DFT (r2SCAN) run on MnNi₂ in I4₁/amd, (1 1 6) facet finished: surface energy = 2.11 J/m²
r2SCAN+rVV10 with HSE06 band edges run on SrS(100)/La₂SiO₅(010) junction finished: valence offset (film less substrate) = 1.91 eV, conduction offset (film less substrate) = -0.920 eV
r2SCAN+rVV10 run on P63/mmc SrCuAs(10-10) on Fm-3m BaO(100) finished: work of separation = 0.677 J/m², shortest distance across = 1.97 Å, interface dipole = 1.92 eV
hybrid DFT (HSE06) run on SiTe in Cmc21 finished: theoretical least direct gap = 1.08 eV, theoretical band gap with spin-orbit coupling = 0.92 eV [experimental value: SiTe (amorphous): optical gap 1.24 eV (mobility edge to mobility edge transition, pump-probe reflectivity)]
HSE06 + spin-orbit coupling run on GaP₀.₃₁₂₅As₀.₆₈₇₅–Ga₀.₈₇₅In₀.₁₂₅As heterointerface (substrate: GaAs(001)) finished: electron barrier from the first layer into the second = -0.316 eV, hole barrier from the first layer into the second = -0.145 eV, theoretical first layer's gap = 1.55 eV, theoretical second layer's gap = 1.09 eV
r2SCAN+rVV10 run on I41/amd Sn(100) on Fm-3m ZrC(100) finished: work of separation = 1.41 J/m², shortest distance across = 2.27 Å, contact potential = 0.0312 eV
r2SCAN+rVV10 run on Fm-3m Au(100) on Fm-3m NaBr(100) finished: shortest distance across = 3.24 Å, interface dipole = 0.961 eV
r2SCAN+rVV10 run on Fd-3m Ge(100) on Fm-3m MgSe(100) finished: work of separation = 0.688 J/m², shortest distance across = 2.80 Å, interface dipole = -0.0181 eV
r2SCAN+rVV10 run on Li(110) deposited on TaIrTe₄(001) finished: work of separation = 1.08 J/m², shortest distance across = 2.55 Å, contact potential = -1.26 eV
r2SCAN with HSE06 band edges run on In3Bi on amorphous SiO2 (remark: a learned potential made the glass; doubtful) finished: hole barrier = 5.19 eV
r2SCAN+rVV10 with HSE06 band edges run on Te₂SO₇(010)/cubic GaN(100) junction finished: valence offset (film less substrate) = -1.61 eV, conduction offset (film less substrate) = 0.216 eV
r2SCAN+rVV10 with HSE06 band edges run on RbHgF₃(100)/CsCuO(100) junction finished: valence offset (film less substrate) = -1.93 eV, conduction offset (film less substrate) = -1.90 eV